gas-phase reaction W(CO)5(thf) → W(CO)5 + THF, thf: tetrahydrofuran
functional: a collision-limit estimate on ωB97M(2)//PBE0-D3(BJ)
remark: not checked against measurements
upper-bound log10 k(p→∞) at 200 °C, with k in s⁻¹: 4.3
upper-bound log10 k(p→∞) at 300 °C, with k in s⁻¹: 6.8
upper-bound log10 k(p→∞) at 400 °C, with k in s⁻¹: 8.6

gas-phase reaction MoOBr3 → MoBr3 + O
functional: a collision-limit estimate on ωB97M(2)//PBE0-D3(BJ)
remark: not checked against measurements
upper-bound log10 k(p→∞) at 200 °C, with k in s⁻¹: -51.5
upper-bound log10 k(p→∞) at 300 °C, with k in s⁻¹: -39.6
upper-bound log10 k(p→∞) at 400 °C, with k in s⁻¹: -31.2

gas-phase reaction Se(OH) → Se + OH
functional: a collision-limit estimate on ωB97M-V//PBE0-D3(BJ)
remark: not checked against measurements
upper-bound log10 k(p→∞) at 200 °C, with k in s⁻¹: -14.5
upper-bound log10 k(p→∞) at 300 °C, with k in s⁻¹: -9.2
upper-bound log10 k(p→∞) at 400 °C, with k in s⁻¹: -5.5

the gas-phase reaction [Al(SiMe3)3]2 → 2 Al(SiMe3)3
functional: a collision-limit estimate on PBE0-D3(BJ)
remark: not checked against measurements
upper-bound log10 k(p→∞) at 200 °C, with k in s⁻¹: 8.6
upper-bound log10 k(p→∞) at 300 °C, with k in s⁻¹: 11.3

gas-phase reaction BiMe2(NEt2) → BiMe2 + NEt2
functional: a collision-limit estimate on CCSD(T)//PBE0-D3(BJ)
remark: not checked against measurements
upper-bound log10 k(p→∞) at 200 °C, with k in s⁻¹: -0.5
upper-bound log10 k(p→∞) at 300 °C, with k in s⁻¹: 2.9
upper-bound log10 k(p→∞) at 400 °C, with k in s⁻¹: 5.3

the gas-phase reaction SnH2Et2 → SnH2Et + Et
functional: a collision-limit estimate on PBE0-D3(BJ)
remark: not checked against measurements
upper-bound log10 k(p→∞) at 200 °C, with k in s⁻¹: -8.5
upper-bound log10 k(p→∞) at 300 °C, with k in s⁻¹: -3.5
upper-bound log10 k(p→∞) at 400 °C, with k in s⁻¹: 0.0

gas-phase reaction HfF3(OH) → HfF3 + OH
functional: a collision-limit estimate on PBE0-D3(BJ)
remark: not checked against measurements
upper-bound log10 k(p→∞) at 200 °C, with k in s⁻¹: -42.0
upper-bound log10 k(p→∞) at 300 °C, with k in s⁻¹: -31.8
upper-bound log10 k(p→∞) at 400 °C, with k in s⁻¹: -24.6

gas-phase reaction SiPh(OMe)3 → Si(OMe)3 + Ph
functional: a collision-limit estimate on ωB97M-V//PBE0-D3(BJ)
remark: not checked against measurements
upper-bound log10 k(p→∞) at 200 °C, with k in s⁻¹: -30.7
upper-bound log10 k(p→∞) at 300 °C, with k in s⁻¹: -21.9
upper-bound log10 k(p→∞) at 400 °C, with k in s⁻¹: -15.7

gas-phase reaction HfF2Cl2 → HfFCl2 + F
functional: a collision-limit estimate on CCSD(T)//PBE0-D3(BJ)
remark: not checked against measurements
upper-bound log10 k(p→∞) at 200 °C, with k in s⁻¹: -56.5
upper-bound log10 k(p→∞) at 300 °C, with k in s⁻¹: -43.7
upper-bound log10 k(p→∞) at 400 °C, with k in s⁻¹: -34.7

gas-phase reaction [CuF]2 → 2 CuF
functional: a collision-limit estimate on ωB97M(2)//PBE0-D3(BJ)
remark: not checked against measurements
upper-bound log10 k(p→∞) at 200 °C, with k in s⁻¹: -4.6
upper-bound log10 k(p→∞) at 300 °C, with k in s⁻¹: -1.0
upper-bound log10 k(p→∞) at 400 °C, with k in s⁻¹: 1.5

gas-phase reaction LaCp2(hmds) → LaCp2 + hmds, hmds: bis(trimethylsilyl)amido
functional: a collision-limit estimate on PBE0-D3(BJ)
remark: not checked against measurements
upper-bound log10 k(p→∞) at 200 °C, with k in s⁻¹: -28.8
upper-bound log10 k(p→∞) at 300 °C, with k in s⁻¹: -20.0
upper-bound log10 k(p→∞) at 400 °C, with k in s⁻¹: -13.9

gas-phase reaction BiMe2(nPr) → BiMe2 + nPr
functional: a collision-limit estimate on ωB97M(2)//PBE0-D3(BJ)
remark: not checked against measurements
upper-bound log10 k(p→∞) at 200 °C, with k in s⁻¹: -3.7
upper-bound log10 k(p→∞) at 300 °C, with k in s⁻¹: 0.4
upper-bound log10 k(p→∞) at 400 °C, with k in s⁻¹: 3.2